We ran r²SCAN+rVV10 on HfZrWSe6 in P312 and found that its density of states within about 0.2 eV of the Fermi level is 0.600 states/eV per atom.
We ran rMS-RPBEl on Zr₂Te in Cmcm (biaxial ε_∥ = -3%, (010) plane) and found that its density of states within about 0.2 eV of the Fermi level is 0.644 states/eV per atom.
When CdIrLi₂ in I4/mmm is calculated with LAK (remark: doubtful), the density of states within about 0.2 eV of the Fermi level is 0.353 states/eV per atom and the mean Fermi velocity is 6.072 10⁵ m/s.
We ran DFT (PBEsol) on VGaO₃ in P6₃/mmc and found that its density of states within about 0.2 eV of the Fermi level is 0.927 states/eV per atom, its spin polarisation near the Fermi level is 99.98 % and its largest spin moment on one atom is 1.875 μB.